DFT results

C in the asymmetric 52.2° Σ75 (3 -4 0)/(2 -11 10) boundary of a bcc Mo bicrystal, lowest arrangement found, 1.34 solute atoms per nm²
functional: RPBE
remark: not checked against measurements
per-solute average segregation energy vs. the ground-state site in bulk Mo, negative if bound: -2.04 eV

Pnma Rh2Si(010) under a thin melt-quenched TiN layer, layer of 45 atoms per nm², mean of 2 samples, 80 Å² surface cell
functional: LAK + Boltzmann transport
remark: the same calculation in r2SCAN missed its lab check on pure metals; a learned potential made the layer; so thin a layer can crystallize, which makes the result depend on the cell; a wider cell would probably scatter more
diffuse scattering fraction 1 - p (0 for specular scattering): 0.693
(ρ_film − ρ0)·t/2 for a thick film with two identical surfaces, averaged over current directions: 16.60 μΩ cm nm
surface-scattering contribution to the resistivity–thickness product per surface, thick-film limit, current along [100]: 22.28 μΩ cm nm
surface-scattering contribution to the resistivity–thickness product per surface, thick-film limit, current along [001]: 10.91 μΩ cm nm

gaseous Cu(CO)2, name: dicarbonylcopper
functional: r2SCAN-D4//ωB97X-D3(BJ)
remark: not checked against measurements
vertical IP: 6.62 eV
AIE: 6.62 eV
vertical electron affinity: 1.02 eV
adiabatic electron affinity: 1.18 eV
anion VDE: 1.21 eV

monolayer MoS₂ with an adsorbed Ag_6 cluster, lowest heaped or upright form
functional: r2SCAN+rVV10
shortest Ag-Ag bond length in the cluster: 2.70 Å
shortest interatomic distance to S in the surface: 2.56 Å
Bader charge transfer from the cluster to the support (positive when the cluster loses electrons): 0.54 e
net spin magnetisation of the cluster by Hirshfeld partitioning: 0.0 μ_B
adhesion energy from a single-point free-cluster reference at the supported geometry (positive if bound): 2.59 eV

interstitial H in amorphous In-Ga-Zn oxide (In:Ga:Zn = 1:3:2), charge -1, as a hydroxyl whose O is bonded to Ga at 1.91 Å, Zn at 2.38 Å, In at 2.44 Å, with the next O 1.63 Å from H
functional: r²SCAN
remark: a learned potential made the glass; this method's wavenumbers just missed their lab check
harmonic ν(O-H): 3194 cm^-1
O-H bond length: 0.988 Å
Bader net charge on hydrogen: 0.61 e

antipolar Pbca phase of ZrO₂ with Gd and Ta substituted on 12.5% and 12.5% of the cation sites, respectively, stress-free, one quasi-random Zr24Gd4Ta4O64 cell
functional: LDA
remark: not checked against measurements
short lattice constant of the pseudocubic cell: 5.011 Å
middle pseudocubic lattice parameter: 5.056 Å
longest pseudocubic lattice parameter: 5.221 Å

β-Si₃N₄(0001) with 6.0 surface NH₂ and 6.0 surface NH species per square nanometre, reaction N-Hf(NMe2)3* + N2H4 → N-Hf(NMe2)2(NHNH2)* + HNMe2 (co-reactant's ligand exchange; following N-H* + Hf(NMe2)4 → N-Hf(NMe2)3* + HNMe2; the grafted Hf is bonded to one NH and one NH2 of the surface), 1.50 nm² cell
functional: transition-state theory on r2SCAN+rVV10
remark: this method missed its lab check on barriers; a higher saddle may lie on the way
log10 k (s⁻¹) for barrier crossing from the adsorbed state, 100 °C: -0.9
log10 k (s⁻¹) for barrier crossing from the adsorbed state, 200 °C: 2.0
log10 k (s⁻¹) for barrier crossing from the adsorbed state, 300 °C: 4.0
log10 k (s⁻¹) for barrier crossing from the adsorbed state, 400 °C: 5.3

amorphous Si₂N₂O (1.7 NH₂/nm², 3.4 OH/nm², 3.4 NH/nm²), reaction O-H* + Si2H6 → O-SiH3* + SiH4, 1.18 nm² cell
functional: optB88-vdW//r2SCAN+rVV10
remark: not checked against measurements; its edge-sharing tetrahedra may be unusually reactive; one patch of a glass that a learned potential made; the slab has a lower form
reaction energy from the separated reactants to the adsorbed products: -1.39 eV
ΔEr for non-interacting reactants going to non-interacting products: -1.09 eV
ΔE_des (gaseous product): 0.30 eV

gaseous Nb(vinyl)F4⁻, doublet, anion of: tetrafluoro(vinyl)niobium
functional: ωB97X-D3(BJ)
lowest Hirshfeld spin population on a single F atom: 0.00
maximum Hirshfeld spin population on a single F atom: 0.06

monoclinic HfO2 (P21/c), Ti on Hf's site, charge -2, spin 1, about C1 symmetry, nucleus: O with 3 Hf at 2.10 to 2.18 Å and 1 Ti at 2.25 Å, 2.25 Å from the atom with the most spin
functional: HSE
remark: the sign means little, as η is near 1
CQ(¹⁷O): -0.65 MHz
nuclear quadrupole coupling asymmetry η: 0.91

amorphous SiO₂ with 4.1×10¹⁴ OH/cm², reaction O-H* + MoO2Cl2 → O-MoO2Cl* + HCl at a full inhibitor layer of pivalic acid (bound by tBuCOOH + OH* → C5H9O2* + H2O; 2.8 per nm²), less one molecule per cell,, 1.45 nm² cell
functional: ωB97M-V//r2SCAN+rVV10
remark: not checked against measurements; one patch of a glass that a learned potential made; the slab has a lower form
apparent activation energy relative to the separated reactants: 0.04 eV
activation barrier from the adsorbed state: 0.75 eV
reaction energy from the separated reactants to the adsorbed products: -0.31 eV
ΔEr for non-interacting reactants going to non-interacting products: -0.23 eV

ZrTi₂H₄ (Fd-3m), r2SCAN structure
functional: HSE06 + Boltzmann transport with a constant mean free path
remark: not checked against measurements; its Fermi surface is small, so slight doping could change this greatly; this method found a gap on its coarse mesh, which may be false
orbital MR (B ⊥ I, Bλ = 100 T nm, three-axis average): 37 %
orbital MR (B ⊥ I, Bλ = 1000 T nm, three-axis average): 960 %
orbital LMR at B × MFP = 100 T nm (mean of three axes): 16 %
orbital LMR at B × MFP = 1000 T nm (mean of three axes): 88 %

amorphous In-Ga-Zn oxide (In:Ga:Zn = 2:1:1), O atom (bonded to 2 In and 1 Ga; 1.58 Å from the defect) at interstitial H (charge +1; as a hydroxyl; nearest metals Ga at 2.3 Å, In at 2.4 Å, Ga at 2.5 Å, Ga at 2.8 Å and In at 3.0 Å)
functional: r²SCAN
remark: such values missed their lab check; a learned potential made the glass
C_Q (e²qQ/h) of ¹⁷O: -3.78 MHz
asymmetry parameter of the nuclear quadrupole interaction: 0.84

amorphous mixed oxide of indium, gallium and zinc in the atomic proportions 5:1:3, In atom (with a share of the trapped electrons; neighbours O at 2.15, 2.26, 2.29, 2.38 and 2.65 Å; nearest metal In at 3.04 Å; 4.92 Å from the defect) at an O vacancy holding one H (charge -1; as H on metal; the missing O was bonded to 3 In and 1 Zn; nearest metals In at 1.7 Å, Zn at 2.1 Å, In at 2.5 Å, In at 2.6 Å and In at 3.4 Å)
functional: r²SCAN
remark: a learned potential made the glass; it may ionize in a larger cell; metals trap two of the electrons, and in HSE06 such forms are almost never as stable as charge +1
change in s-orbital occupation in the atomic sphere relative to the same atom in the defect-free structure: 0.15

initially bare GaN(10-10), after adsorbing 18.3 F per nm², reaction HF(g) → F(surface) + 1/2 H2(g), 0.99 nm² cell
functional: rev-vdW-DF2//r2SCAN+rVV10
remark: not checked against measurements; a rebuilt layer, which a real surface needn't reach
average ΔE of reaction over the coverage range from zero to the present coverage: -0.37 eV

polar orthorhombic (Pca21) ZrO2 with Ge on 6.25% of the cation sites, (111) film at -1% biaxial strain, one quasi-random Zr30Ge2O64 cell, single domain, axis 1 the long one and 3 along the polarization as counted from fluorite
functional: r2SCAN+rVV10
remark: not checked against measurements
elastic constant C11: 333 GPa
elastic constant C22: 374 GPa
elastic constant C33: 380 GPa
elastic constant C23: 131 GPa
elastic constant C13: 107 GPa
elastic constant C12: 131 GPa

slab model of the orthorhombic Pca21 Hf₀.₅Zr₀.₅O₂ (101) surface (free-standing, 8 cation layers), polar axis c, Hf and Zr in alternate planes, with 1 × (Cl⁻ added on the positive face and H⁺ added on the negative face) per 37 Å² cell
functional: HSE06 on r2SCAN+rVV10 geometries
remark: not checked against measurements; sensitive to the arrangement of H; the k-mesh can miss a band edge
χ (bulk CBM, P⁺ surface): 2.55 eV
bulk-referenced electron affinity (negative polarization face): 1.09 eV

reaction RhO(EtCp)* → RhO* + (EtCp)* on Rh(111)
functional: harmonic transition-state theory on RPBE//rev-vdW-DF2
remark: DFT didn't follow the whole path
log10(kf/s⁻¹) at 200 °C: -4.3
log10(kf/s⁻¹) at 300 °C: -1.4
log10(kf/s⁻¹) at 400 °C: 0.6
common logarithm of the rate constant of the back reaction in s⁻¹ per site, at 300 °C and unit coverages: 5.8

a free-standing (100) film of 6 cation layers cut from polar orthorhombic (Pca21) ZrO2, polar axis c, 1×2 cell, bare, doped with 1 La for Zr and 1 interstitial H per 51 Å² cell, dopants in the middle layers
functional: r2SCAN+rVV10
remark: not checked against measurements
dopant solution energy (H₂O and hexagonal La₂O₃ consumed, monoclinic ZrO₂ formed): 0.547 eV per La
absolute change on doping in the vacuum-level difference between the two faces: 0.14 eV

precursor complex in the gas-phase ligand metathesis of MoOCl₃ with AlH₃ giving MoH(O)Cl₂ and AlH₂Cl, doublet
functional: ωB97X-D3(BJ)
ΔS(298 K, 1 bar) relative to separated reactants: -165.1 J/(mol K)
Mo–Al bond length (additional bond between the reactants): 2.76 Å
Mo-Al Mayer bond order (extra bond between the reactants): 0.26
O–Al bond length (additional bond between the reactants): 1.90 Å
O-Al Mayer bond order (extra bond between the reactants): 0.59
q_Hirshfeld (first reactant fragment): -0.02 e

rutile tin dioxide, B-for-Sn substitution, charge -1, B relaxed off the site, like an interstitial beside a vacancy, no free-carrier scattering, 1e20 defects/cm³
functional: HSE06 (partly with r2SCAN force constants) + T-matrix and Boltzmann transport
remark: the same calculation in r2SCAN missed its lab check on dopants that give free carriers; the defect's scattering is probably a little low
average phonon-defect scattering rate at 1.5 THz: 4.4 ns⁻¹
average phonon-defect scattering rate at 2 THz: 16 ns⁻¹
average phonon-defect scattering rate at 3 THz: 110 ns⁻¹
average phonon-defect scattering rate at 4 THz: 120 ns⁻¹
average phonon-defect scattering rate at 6 THz: 170 ns⁻¹
average phonon-defect scattering rate at 8 THz: 120 ns⁻¹

Hf replacing Ga, plus added H, near the interface of an amorphous HfO₂ layer on amorphous InGaZnO₄, 2.9 Å into the amorphous InGaZnO4 from interface 1
functional: HSE
remark: one site in one model; not checked against measurements
Eb (positive if bound) vs. interstitial H 5.8 Å into amorphous InGaZnO₄, EF at the valence band maximum of amorphous InGaZnO₄: -0.38 eV
E_bind (> 0 if bound) relative to interstitial H 5.8 Å into amorphous InGaZnO₄, EF at mid-gap (a-InGaZnO₄): -0.38 eV
binding energy (positive if bound) relative to interstitial H 5.8 Å into the amorphous InGaZnO₄, Fermi level at the CBM of amorphous InGaZnO₄: -0.38 eV

gas-phase dissociative ionization e⁻ + TiCpBr → TiCp⁺ + Br + 2 e⁻
functional: CCSD(T)//ωB97X-D3(BJ)
remark: not checked against measurements
reaction threshold energy from thermochemistry at 0 K: 10.47 eV

C at the Σ17 (410) symmetric tilt grain boundary ([001] tilt axis) in fcc Cu, one solute atom per 0.79 nm²
functional: RPBE
remark: the same calculation in r2SCAN missed its lab check
lowest segregation energy, referenced to an interstitial site in bulk Cu (negative values favour segregation): -0.75 eV

bare Ru(0001), (benzene)(1,3-cyclohexadiene)ruthenium adsorbed on a full inhibitor layer of acetic acid (bound by AcOH → C2H3O2* + ½ H2; 7.6 per nm²), 1.57 nm² cell
functional: r2SCAN+rVV10
d_min(C_molecule–H_inhibitor): 2.93 Å
z-position of the precursor Ru relative to the top heavy atom of the undisturbed layer: 4.8 Å
Bader net charge of the adsorbate: 0.02 e

diamond-cubic Ge (Fd-3m), Ti on Ge's site, net spin 1 μB at charge -1 and 2 μB at charge -2, in a metastable form at charge -1
functional: HSE06 + one-dimensional multiphonon theory
remark: it has rearranged away from the named sites; a lower state was found; one charge would lose its carrier to a band; this level is far from its measurements; such values missed their lab check badly, and real capture can be far faster
electron-capture cross section of the -1 charge state at 300 K, direct multiphonon process: 1.1e-17 cm²
electron-capture cross section of the -1 charge state at 150 K, direct multiphonon process: 1.3e-18 cm²
electron-capture cross section of the -1 charge state at 450 K, direct multiphonon process: 2e-17 cm²
electron capture coefficient Cn at 300 K by direct multiphonon capture, initial charge state -1: 2.7e-10 cm³/s
activation energy of the electron capture cross-section near 300 K, charge state -1: 0.05 eV

H₂/NiSi(010) adsorption system, bare substrate, Pnma axes with b < a and b < c, coverage 0.89 per nm², intact
functional: RPBE
remark: the thin slab distorts; the surface is metastable, as it has a lower form
shortest bond from adsorbate H to surface Ni: 1.75 Å

gas-phase reaction MoOCl4 + SiH4 → Mo(O)HCl3 + SiH3Cl
functional: PBE0-D3(BJ)
remark: not checked against measurements
ΔH‡ (298 K), one step, relative to separated reactants: 71.4 kJ mol⁻¹
single-step activation entropy from isolated reactants at T = 298 K, p = 1 bar: -136 J/(mol K)

W replacing In, plus added H, near the interface of an amorphous Al₂O₃ layer on amorphous In₃GaZn₂O₈, 2.5 Å into the amorphous In3GaZn2O8 from interface 1
functional: HSE
remark: one site in one model; this method missed its lab check
isotropic part of the 183W hyperfine tensor at the atom with the largest spin, charge state +1: -80.3 MHz

germanium triphosphide (R-3m), r2SCAN structure
functional: LAK + Boltzmann transport with a constant mean free path
remark: the same calculation in r2SCAN missed its lab check
ordinary Hall coefficient R0 at 295 K in a weak field parallel to a (negative for electron-like carriers): -2.33 ×10⁻¹⁰ m³/C
RH (ordinary, B → 0, B ∥ c, T = 295 K, negative if electron-like): -2.00 ×10⁻¹⁰ m³/C
295 K ordinary Hall coeff. (low field, avg. over directions, − for electrons, + for holes): -2.22 ×10⁻¹⁰ m³/C

a-InGaZnO₄ cooled at a rate of 270 × 10¹² K/s, In atom (bonded to 6 O at 2.08 to 2.53 Å), defect-free, quenched sample 2
functional: r²SCAN
remark: such values missed their lab check, which had only other elements; a learned potential made the glass
¹¹⁵In quadrupolar coupling constant C_Q: -228 MHz
asymmetry parameter of the nuclear quadrupole interaction: 0.40

the reaction CH3* → CH2* + H* on Ir(111) precovered with 7.8 CH3 per nm², 1.03 nm² cell
functional: optB88-vdW//rev-vdW-DF2
remark: not checked against measurements; the layer rearranges into a higher form than its reference, and a lower one may exist; an adsorbed state may be short-lived
energy of reaction with all species adsorbed separately: 0.12 eV